Calculated properties

Compound	Space group	Method	Result
cubic Sr2Si	Fm-3m, #225	HSE06	theoretical E_g 0.77 eV
rhombohedral Nb7Ge2C6	R-3m, #166	r²SCAN	heat of formation -0.55 eV atom⁻¹